DFT results

polar orthorhombic (Pca21) Hf0.5Zr0.5O2 with La on 6.25% of the cation sites and compensating vacancies on 1.56% of the O sites, (001) film at 0% biaxial strain, one quasi-random Hf15Zr15La2O63 cell, uniform polarization reversal with the polar and spacer layers swapping roles by r²SCAN+rVV10 (remark: not checked against measurements; the band's highest image may be no saddle) → ΔEsw (switching barrier) 54.7 meV per formula unit
Be-Hf co-doped wurtzite AlN with 16.7% Be and 16.7% Hf on the cation sites, stress-free, single Al₃₂Be₈Hf₈N₄₈ special quasirandom structure, lowest-barrier path found without constraints for polarization reversal in 48 formula units by DFT (r2SCAN) (remark: not checked against measurements) → ΔEsw (switching barrier) 39.0 meV per formula unit